Computed values

compound & system & functional & remark & result \\
\hline
gaseous RhF2 & name: rhodium difluoride & ωB97M-V//ωB97X-D3(BJ) & - & spin multiplicity of the lowest electronic state 4 \\
gaseous HfCp2Cl & - & ωB97M-V//ωB97X-D3(BJ) & - & spin multiplicity M of the ground electronic state 2 \\
gaseous W(PF3)⁺ & cation of: (trifluorophosphine)tungsten & ωB97M-V//ωB97X-D3(BJ) & - & spin multiplicity of the lowest electronic state 6 \\
gaseous SnHEt2⁺ & cation of: diethylhydridotin & ωB97M-V//ωB97X-D3(BJ) & - & spin multiplicity of the lowest electronic state 1 \\
gaseous AlH(OMe)⁻ & anion of: hydrido(methoxo)aluminium & ωB97M-V//ωB97X-D3(BJ) & - & spin multiplicity of the lowest electronic state 1 \\
gaseous Sn(O)Me⁺ & rearranged, cation of: methyloxotin & ωB97M-V//ωB97X-D3(BJ) & - & spin multiplicity of the lowest electronic state 1 \\
gaseous Ir(MeCp)⁻ & anion of: (methylcyclopentadienyl)iridium & ωB97M-V//ωB97X-D3(BJ) & - & spin multiplicity of the lowest electronic state 4 \\
gaseous MoBr(CO)3⁻ & anion of: bromotricarbonylmolybdenum & ωB97M-V//ωB97X-D3(BJ) & - & spin multiplicity of the lowest electronic state 1 \\
gaseous RhClBr2 & name: dibromochlororhodium & ωB97M-V//ωB97X-D3(BJ) & a ground state's spin is unsure & spin multiplicity of the lowest electronic state 1 \\
gaseous Pd(allyl)F⁺ & cation of: (allyl)fluoropalladium & ωB97M-V//ωB97X-D3(BJ) & - & spin multiplicity of the lowest electronic state 2 \\
gaseous IrH⁺ & cation of: iridium monohydride & ωB97M-V//ωB97X-D3(BJ) & - & spin multiplicity of the lowest electronic state 4 \\
gaseous FeOF2 & name: difluorooxoiron & ωB97M-V//ωB97X-D3(BJ) & - & spin multiplicity of the lowest electronic state 5 \\
gaseous IrCp(SMe2) & name: (cyclopentadienyl)(dimethyl sulfide)iridium & ωB97M-V//ωB97X-D3(BJ) & a ground state's spin is unsure & spin multiplicity of the lowest electronic state 1 \\
gaseous Al(NEtMe)2⁺ & cation of: bis(ethylmethylamido)aluminium & ωB97M-V//ωB97X-D3(BJ) & - & spin multiplicity of the lowest electronic state 1 \\
gaseous Ge(O)H⁻ & anion of: hydridooxogermanium & ωB97M-V//ωB97X-D3(BJ) & - & spin multiplicity of the lowest electronic state 1 \\
gaseous MoSF2⁺ & cation of: difluorosulfidomolybdenum & ωB97M-V//ωB97X-D3(BJ) & - & spin multiplicity of the lowest electronic state 2 \\